DFT results

Compound & Space group & System & Functional & Remark & Result \\
\hline
oxidative attack of H2O2 on the Si–Si bond of SiH2(OH)–Si(OH)3 (a cluster representing silicon) in water & - & 3 further explicit waters, etchant at 1 mol/L, multistep oxidation & ωB97M-V/C-PCM//B3LYP-D4 & this method missed its lab check & Gibbs free energy barrier at 25 °C (largest rise from the reactants or any preceding minimum) 86.0 kJ/mol; log10 k (Eyring, per bond, k in s⁻¹, 25 °C, 1 M etchant) -2.3 \\
amorphous InGaZnO_x (In/Ga/Zn molar ratio 2/1/2) & - & O atom (neighbours Zn at 2.01 Å (which has 4 O), Zn at 2.03 Å (4 O), In at 2.14 Å (5 O), In at 2.31 Å (4 O); 2.43 Å from the defect) at an O vacancy (charge 0; the missing O was bonded to 3 In and 1 Ga; nearest metals Ga at 1.6 Å, In at 1.9 Å, In at 2.4 Å, In at 2.4 Å and Ga at 3.5 Å), 1 eV broadening, energy scale calibrated to ZnO's measured peak & r2SCAN with half a core hole & such values missed their lab check; a learned potential made the glass & photon energy at which the O K-edge absorption cross section first reaches 0.25 Mb 531.04 eV; O K-edge XAS intensity-weighted average energy (IWAE, 528–548 eV) 538.34 eV; location of the 1st of 4 maxima in the O K-edge absorption cross-section 532.5 eV; absorption peak position E_peak at the O K edge (peak 2 of 4) 534.1 eV; position of the 3rd of 4 oxygen K-edge X-ray absorption peaks 536.8 eV; energy position of peak 4 of 4 in the O K-edge X-ray absorption near-edge structure 540.7 eV \\
the second intermediate in the aqueous cleavage of the Ti-O bond of Ti(OH)3-OTi(OH)3 (a cluster model of TiO2) by H2PO4⁻ & - & 3 further explicit waters, etchant at 1 mol/L, a path on which the metal first binds the new group; at this point: with the bond whole and a new group other than water on the metal & ωB97M-V/SMD//B3LYP-D4 & - & Ti-O Wiberg bond order (bond to the leaving group) 0.89; central Ti atomic charge (IAO) 1.45 e; IAO charge on the leaving O -0.73 e \\
CpH adsorbed on Ru(0001), with a full layer of H in fcc hollows & - & coverage 0.99 per nm², intact & vdW-DF2 & not checked against measurements & adsorption energy (negative if bound) -0.41 eV \\
monoclinic P21/c polymorph of ZrO2 doped with lanthanum (6.25% of metal sites, each cation plane normal to the polar phase's b axis filled before the adjacent one is started) and compensated by oxygen vacancies (1.56% of oxygen sites) & - & stress-free, Zr30La2O63 cell & r2SCAN+rVV10 & - & density ρ 5.880 g/cm3; effective polar phonon wavenumber 332 cm-1 \\
krypton–niobium neutral-atom pair in isolation & - & lowest electronic state found, spin-unrestricted & scalar-relativistic r2SCAN & - & 2M_S at R = 2.2 Å 5; 2M_S at R = 2.4 Å 5; 2M_S at R = 2.6 Å 5; 2M_S at R = 2.8 Å 5 \\
(0001) surface of β-Si3N4 covered by 6.0 NH2 and 6.0 NH per nm² & - & reaction N-H* + Ir(acac)3 → N-Ir(acac)2* + Hacac (first ligand exchange), 1.50 nm² cell & rev-vdW-DF2//r2SCAN+rVV10 & r2SCAN+rVV10 missed its lab check on barriers; a structure isn't fully relaxed & E_TS − E(separated reactants) 1.05 eV \\
amorphous InGaZnO_x (In/Ga/Zn molar ratio 3/1/1) & - & O atom (neighbours In at 2.11 Å (which has 6 O), In at 2.13 Å (4 O), In at 2.26 Å (5 O); 2.68 Å from the defect) at an O vacancy (charge +1; the missing O was bonded to 3 In; nearest metals In at 2.1 Å, In at 2.1 Å, In at 2.1 Å, Ga at 3.5 Å and In at 3.8 Å) & r2SCAN & not checked against measurements; a learned potential made the glass; this form is never the stable one in HSE06 & contact hyperfine parameter for O-17 -72.0 MHz; principal ¹⁷O HFCC (smallest in magnitude) -58.0 MHz; principal ¹⁷O HFCC (middle in magnitude) -59.0 MHz; oxygen-17 principal hyperfine parameter A of largest magnitude -100 MHz \\
CHOH adsorbate on Mo(321) & - & - & rev-vdW-DF2 & this method missed its lab check & E_form (ref. CH4(g), H2O(g), H2(g)) 0.91 eV \\
amorphous indium-gallium oxide (3:1 In:Ga) & - & O atom (bonded to 1 In and 2 Ga; to 2 In and 2 Ga without the defect; 2.77 Å from the defect) at an O vacancy holding two H (charge +2; as one H on metal and a hydroxyl; the missing O was bonded to 1 In and 2 Ga; nearest metals In at 1.8 Å, Ga at 1.8 Å, Ga at 2.7 Å, Ga at 2.9 Å and Ga at 3.5 Å) & r2SCAN & such values missed their lab check; a learned potential made the glass; the sign means little, as η is near 1 & ¹⁷O quadrupole coupling constant (C_Q) 5.06 MHz; EFG tensor asymmetry 0.97 \\
Ge & Fd-3m & perfect 60° dislocation, Burgers vector 1/2⟨110⟩, line along ⟨110⟩, glide plane (111), core structure: glide set, with a 5/7 ring and its core atoms paired along the line, dipole array with cores 20 Å apart & r2SCAN & not checked against measurements; the cell has little or no gap, so it may not be converged & smallest Ge-Ge bond distance in the core region 2.38 Å; maximum Ge–Ge bond length at the dislocation core 2.67 Å \\
amorphous InGaZnO_x (In/Ga/Zn molar ratio 1/2/1) & - & O atom (bonded to 1 Ga and 3 Zn; 2.84 Å from the defect) at an O vacancy holding one H (charge -1; as H on metal; the missing O was bonded to 1 In, 1 Ga and 1 Zn; nearest metals In at 2.0 Å, Zn at 2.1 Å, Ga at 2.6 Å, Ga at 3.2 Å and Zn at 3.5 Å) & HSE06 on r2SCAN geometries & such values missed their lab check; a learned potential made the glass; metals trap two of the electrons, and in HSE06 such forms are almost never as stable as charge +1; includes a lasting rearrangement of the glass & ¹⁷O quadrupole coupling constant (C_Q) -1.23 MHz \\
interstitial metal impurity, Cu, in hydrogenated amorphous Si with 10 at.% H & - & charge 0, mean over cells' lowest sites & r2SCAN & not checked against measurements; a learned potential made the glass; charge or spin leaves the guest in some cells; the glass settled further in some cells & formation energy in the Cu-rich limit (bulk Cu reference) 0.14 eV; incorporation energy relative to an isolated Cu atom -3.75 eV \\
amorphous indium-gallium oxide (1:2 In:Ga) & - & In atom (bonded to 4 O and 1 H; to 5 O without the defect; 1.98 Å from the defect) at an O vacancy holding one H (charge +1; as H on metal; the missing O was bonded to 4 In; nearest metals In at 2.1 Å, In at 2.2 Å, In at 2.3 Å, Ga at 3.3 Å and In at 3.6 Å) & r2SCAN & such values missed their lab check, which had only other elements; a learned potential made the glass & ¹¹⁵In quadrupolar coupling constant C_Q -368 MHz; EFG tensor asymmetry 0.24 \\
an extra Ru atom in amorphous Ta3N5 & - & mean over cells' lowest sites & r2SCAN & not checked against measurements; a learned potential made the glass & charge-state transition level (4+/3+) referenced to the VBM 0.35 eV; charge-state transition level (3+/2+) referenced to the VBM 0.66 eV \\
zinc blende AlN co-doped with 4.17% Mg and 4.17% Si on the cation sites & - & stress-free, one quasi-random Al44Mg2Si2N48 cell & r2SCAN+rVV10 & - & average Bader charge of Al 2.49 e; average Bader charge of Si 3.14 e; average Bader charge of Mg 1.69 e; average Bader charge of N -2.49 e \\
Ca/Nb co-substituted wurtzite GaN with cation-site fractions of 16.7% Ca and 8.33% Nb & - & stress-free, one quasi-random Ga36Ca8Nb4N48 cell & r2SCAN+rVV10 & - & average Bader charge of Ga 1.64 e; average Bader charge of Ca 1.45 e; average Bader charge of Nb 2.33 e; average Bader charge of N -1.66 e \\
slab model of the orthorhombic Pbcn ZrO2 (110) surface (free-standing, 4 cation layers) & - & indexed on a 5.0 × 5.6 × 5.2 Å cell, bare & PBEsol on r2SCAN+rVV10 geometries & not checked against measurements; the Pbcn crystal isn't quite a minimum; it may have no barrier to the lower form; only metastable & surface energy per unit area (mean of both faces) 1.32 J/m^2; ΔE_tot w.r.t. the bulk P21/c phase 563.5 meV per cation; magnitude of the vacuum-level offset between the two faces 0.00 eV \\
amorphous InGaZnO_x (In/Ga/Zn molar ratio 5/1/6) & - & O atom (bonded to 2 In and 1 Zn; 1.82 Å from the defect) at interstitial H (charge -1; as a hydroxyl; nearest metals In at 2.6 Å, Zn at 2.6 Å, In at 2.7 Å, Zn at 2.7 Å and In at 2.8 Å) & HSE06 on r2SCAN geometries & such values missed their lab check; a learned potential made the glass; the structure isn't a minimum in HSE06; it may ionize in a larger cell; metals trap two of the electrons, and in HSE06 such forms are almost never as stable as charge +1; the sign means little, as η is near 1 & ¹⁷O quadrupole coupling constant (C_Q) -3.30 MHz \\
an isolated pair of neutral S and Tl atoms & - & lowest electronic state found, spin-unrestricted & scalar-relativistic ωB97M-V & unlike r2SCAN's & 2M_S at R = 0.3 Å 1; 2M_S at R = 0.35 Å 1 \\
SrHfO3 perovskite containing 1 hafnium vacancy and 2 oxygen vacancies per 8 formula units & - & lowest arrangement found, stress-free, space group P1 & PBEsol & not checked against measurements & theoretical energy gap 3.02 eV \\
water-solvated [MoO2(C2H5O2)(OH)(H2O)] complex & - & distorted octahedral, singlet, ligand bound by 1 alcohol O and 1 alcohol OH, protonated at coordinated alcohol O; ligand, in any protonation state: ethylene glycol & B3LYP-D4/C-PCM with no outer waters & - & bond length from Mo to the ligand's alcohol O 1.924 Å; bond length from Mo to the ligand's alcohol OH 2.392 Å; Mo–oxo bond length 1.708 Å; bond distance between molybdenum and the hydroxyl oxygen 1.928 Å; Mo–O(water) bond distance 2.429 Å \\
bcc Nb & - & defect pair of Re on a lattice site and a lattice vacancy, in the lowest form on its migration path & r2SCAN & the same calculation in PBEsol missed its lab check & Ω_rel -11.7 Å3 \\
wurtzite GaN with B on 16.7% of the cation sites & - & (0001) film at -3% biaxial strain, one quasi-random Ga40B8N48 cell, single domain & r2SCAN+rVV10 & not checked against measurements & piezoelectric coefficient e33 -0.25 C m⁻²; piezoelectric coefficient e31 -0.71 C m⁻²; piezoelectric coefficient e15 -0.43 C m⁻²; e31,f -0.65 C m⁻² \\